First-principles data

evGW0 from r2SCAN predicts that pyrochlore Y2Ti2O7 [Fd-3m, cubic] has a least direct gap by evGW0 of 5.29 eV.
r2SCAN meta-GGA gives RbGeIO6(0001) surface [P312, trigonal] a surface energy of 0.39 J/m2.
r2SCAN+rVV10 predicts that LaPd2Al2 [P4/nmm] has a formation energy of -0.87 eV/atom.
r2SCAN meta-GGA predicts that HoGa6(101) surface [P4/nbm, tetragonal] has a work function of 4.01 eV.